First-principles data

PBE gives VTa2N3 [P-6m2] a wavenumber of the lowest-lying optical phonon at the Brillouin zone centre (negative if imaginary) of 127.1 cm^-1.
LDA gives MoS4Ti [No. 187] a wavenumber of the lowest-lying optical phonon at the Brillouin zone centre (negative if imaginary) of 32.67 cm^-1.
rev-vdW-DF2 predicts that 1T-HfSe2 [No. 164] (+3.6% [11-20]/[0001] shear strain) has a wavenumber of the lowest-lying optical phonon at the Brillouin zone centre (negative if imaginary) of 99.67 cm^-1.
MACE-MPA-0 (machine-learned potential) predicts that HfO6Pb2Ru [No. 87] has a wavenumber of the lowest-lying optical phonon at the Brillouin zone centre (negative if imaginary) of -43.61 cm^-1.
Stillinger-Weber (force field) gives ordered Hg0.5Zn0.5S [No. 156] ((10-10)-plane biaxial strain: +1%, cell clamped out of plane) a wavenumber of the lowest-lying optical phonon at the Brillouin zone centre (negative if imaginary) of 66.83 cm^-1.
PET-OMat-S (machine-learned potential) predicts that CdZnO2 [Pmc21] (+2.25% biaxial strain in the (010) plane, other dimensions held) has a wavenumber of the lowest-lying optical phonon at the Brillouin zone centre (negative if imaginary) of 61.14 cm^-1.
PET-OMat-S (machine-learned potential) predicts that Si2TaTi [No. 166] has a wavenumber of the lowest-lying optical phonon at the Brillouin zone centre (negative if imaginary) of 155.9 cm^-1.
vdW-DF predicts that LiCuH2 [P4/mmm] has a wavenumber of the lowest-lying optical phonon at the Brillouin zone centre (negative if imaginary) of -638.7 cm^-1.
MACE-MPA-0 (machine-learned potential) gives Hf3PtSi4 [No. 6] a wavenumber of the lowest-lying optical phonon at the Brillouin zone centre (negative if imaginary) of 45.87 cm^-1.
revPBE+D3(BJ) predicts that ordered InSb0.5As0.5 [No. 115] has a wavenumber of the lowest-lying optical phonon at the Brillouin zone centre (negative if imaginary) of 32.48 cm^-1.
Vashishta (force field) predicts that WZ InP (+1.5% strain applied along the [0001] axis) has a wavenumber of the lowest-lying optical phonon at the Brillouin zone centre (negative if imaginary) of 77.12 cm^-1.
PET-MAD-S 1.6 (machine-learned potential) gives Na2InBC2 [P-6m2] a wavenumber of the lowest-lying optical phonon at the Brillouin zone centre (negative if imaginary) of -179.1 cm^-1.
PBE predicts that MgPbSSe [R3m] (-0.8% biaxial strain in the (11-20) plane) has a wavenumber of the lowest-lying optical phonon at the Brillouin zone centre (negative if imaginary) of 67.12 cm^-1.
LDA gives vacancy-ordered double perovskite Br6K2Pt ((001)-plane biaxial strain: +3%, cell clamped out of plane) a wavenumber of the lowest-lying optical phonon at the Brillouin zone centre (negative if imaginary) of -33.90 cm^-1.
r2SCAN predicts that MoPb2 [No. 180] has a wavenumber of the lowest-lying optical phonon at the Brillouin zone centre (negative if imaginary) of 46.31 cm^-1.
EAM (force field) gives AuCoMg [No. 38] (remark: doubtful: it relaxed to a cell whose proportions differ from the given one's by over 8%) a wavenumber of the lowest-lying optical phonon at the Brillouin zone centre (negative if imaginary) of 76.28 cm^-1.
MACE-MPA-0 (machine-learned potential) gives Pb3S4Sn [No. 221] (using the SnPb3Se4 cell parameters) a wavenumber of the lowest-lying optical phonon at the Brillouin zone centre (negative if imaginary) of -138.1 cm^-1.
PET-OMat-S (machine-learned potential) gives CrMnBi2 [P-3m1] a wavenumber of the lowest-lying optical phonon at the Brillouin zone centre (negative if imaginary) of 85.25 cm^-1.
PBE predicts that FeCoZnSi [F-43m] has a wavenumber of the lowest-lying optical phonon at the Brillouin zone centre (negative if imaginary) of 153.0 cm^-1.
GFN1-xTB (tight binding) gives Al3AsP2 [No. 156] (-1.5% strain applied along the [0001] axis) a wavenumber of the lowest-lying optical phonon at the Brillouin zone centre (negative if imaginary) of 58.99 cm^-1.
LDA gives rock-salt MgS [No. 225] (biaxially strained by -2% in the (001) plane) a wavenumber of the lowest-lying optical phonon at the Brillouin zone centre (negative if imaginary) of 219.4 cm^-1, a mean high-frequency relative permittivity of 5.512, a directionally averaged long-wavelength refractive index of 2.348 and a birefringence Δn (ne − no) of 0.019. In experiments on unstrained MgS (B1, Fm-3m), the refractive index is 2.271 (at 589 nm). In experiments on unstrained MgS (rock salt, Fm-3m), the electronic permittivity is 5.1.
PBE predicts that a 2D form of ordered W0.5Mo0.5Te2 (in-plane strain: -1.6%, biaxial) has a wavenumber of the lowest-lying optical phonon at the Brillouin zone centre (negative if imaginary) of 74.70 cm^-1.
PBE predicts that InO6Sn2Ta [No. 123] has a wavenumber of the lowest-lying optical phonon at the Brillouin zone centre (negative if imaginary) of -213.6 cm^-1.
PBEsol gives 2H-SZn a wavenumber of the lowest-lying optical phonon at the Brillouin zone centre (negative if imaginary) of 65.12 cm^-1 and a mean high-frequency relative permittivity of 5.990. In experiments on SZn (phase not stated), the electronic permittivity is 5.